{"formula": "Ga2TeSe4", "sg": "C2/m, monoclinic", "xc": "rVV10", "conduction-band effective mass [mₑ]": 0.18}
{"formula": "C2H6Mg", "sg": "P2_1/c, monoclinic", "xc": "rVV10", "conduction-band effective mass [mₑ]": 0.50}
{"formula": "MnH12TeO9", "sg": "R3, rhombohedral", "case": "at 3 GPa", "xc": "HSE06", "conduction-band effective mass [mₑ]": 1.59}
{"formula": "C4H5N3Se", "sg": "P-1, triclinic", "case": "on the lattice of C4H5N3S", "xc": "r²SCAN+D3(BJ)", "remark": "doubtful", "conduction-band effective mass [mₑ]": 1.93}
{"formula": "Ge2H12B2N2", "sg": "P2_1/c, monoclinic", "xc": "r²SCAN+rVV10", "conduction-band effective mass [mₑ]": 0.71}
{"formula": "Bi2Si2O7", "sg": "C2/m, monoclinic", "case": "+1% biaxial strain in the (001) plane, other dimensions held", "xc": "PBEsol", "conduction-band effective mass [mₑ]": 0.75}
{"formula": "Sc6InGaAl4N12", "sg": "Cm, monoclinic", "xc": "PBEsol", "remark": "doubtful: two programs disagree under PBEsol", "conduction-band effective mass [mₑ]": 1.16}
{"formula": "AlGaN2", "sg": "P3m1, trigonal", "case": "-2.4% uniaxial strain along [0001]", "xc": "SCAN", "conduction-band effective mass [mₑ]": 0.24}
{"formula": "B2PN", "sg": "Pm, monoclinic", "xc": "rev-vdW-DF2", "remark": "doubtful", "conduction-band effective mass [mₑ]": 0.55}
{"formula": "SnGe3O8", "sg": "C2/m, monoclinic", "xc": "PBEsol", "conduction-band effective mass [mₑ]": 0.21}
{"formula": "carbon ditelluride (CTe2)", "sg": "Pbcn, orthorhombic", "xc": "HSE06+D3", "remark": "doubtful", "conduction-band effective mass [mₑ]": 0.74}
{"formula": "elemental sulfur (S)", "sg": "Cmme, orthorhombic", "xc": "r²SCAN+D3(BJ)", "conduction-band effective mass [mₑ]": 0.26}
{"formula": "Mg2CdZnTe4", "sg": "Cm", "case": "-1% uniaxial strain along [001]", "xc": "PBEsol", "conduction-band effective mass [mₑ]": 0.13}
{"formula": "PbMg2ZnTe4", "sg": "Pmm2, orthorhombic", "xc": "PBEsol", "conduction-band effective mass [mₑ]": 0.49}
{"formula": "carbon dioxide (CO2)", "sg": "P4_2/mnm, tetragonal", "case": "at 1.5 GPa", "xc": "HSE06+D3(BJ)", "conduction-band effective mass [mₑ]": 0.74}
{"formula": "C2H6O6", "sg": "P2_1/c, monoclinic", "case": "at 6 GPa", "xc": "rVV10", "remark": "doubtful", "conduction-band effective mass [mₑ]": 4.30}